First-principles data

rev-vdW-DF2//r2SCAN+rVV10 run on bare W(110), reaction MoO2Cl2 → MoOCl2* + O* at a full inhibitor layer of butanethiol (bound by BuSH → C4H9S* + ½ H2; 6.1 per nm²), less one molecule per cell,, 1.48 nm² cell (remark: not checked against measurements; the reference layer relaxed to a lower form) finished: adsorbed-product state energy with respect to the isolated reactants = -3.87 eV
HSE06-D3(BJ)//r2SCAN+rVV10 run on amorphous HfO2 surface with an OH density of 6.7 nm⁻², reaction O-H* + HfCpCl3 → O-Hf(C5H5)Cl2* + HCl (HfCpCl3 = trichloro(cyclopentadienyl)hafnium) at a full inhibitor layer of acetylacetone (enol) (bound by Hacac + OH* → C5H7O2* + H2O; 3.3 per nm²), A = 1.19 nm² per cell (remark: not checked against measurements; a surface atom is drawn up, over an unknown barrier; one patch of a glass that a learned potential made) finished: ΔE_r for non-interacting reactants going to non-interacting products = 1.59 eV
rev-vdW-DF2//r2SCAN+rVV10 run on amorphous SiO2 with 4.1 OH per nm², carrying the product of O-H* + Mo(MeCp)(CO)2(NO) → O-Mo(CO)2(NO)* + MeCpH, reaction Mo(CO)2(NO)* + H2 → Mo(CO)(NO)(H2)* + CO, A = 1.45 nm² per cell (remark: not checked against measurements; one patch of a glass that a learned potential made; the slab has a lower form) finished: adsorbed-product state energy with respect to the isolated reactants = 1.19 eV, ΔE_r for non-interacting reactants going to non-interacting products = 1.47 eV, energy of desorption of the volatile product = 0.28 eV
r2SCAN+rVV10 run on clean (111) facet of Cu, reaction Ru(acac)3 → Ru(acac)2* + acac* (Ru(acac)3 = tris(acetylacetonato)ruthenium), A = 1.48 nm² per cell (remark: not checked against measurements) finished: adsorbed-product state energy with respect to the isolated reactants = -1.62 eV